Calculated properties

compound  space group  case  functional  E_f(ionized C, EF = E_VBM) [eV]
orthorhombic calcium bismuth arsenide (Ca3BiAs)  Pmmn, no. 59  carbon at the arsenic position (C(As))  derived from HSE06, and from the study of a defect (r2SCAN+rVV10, against HSE06's band edges)  3.78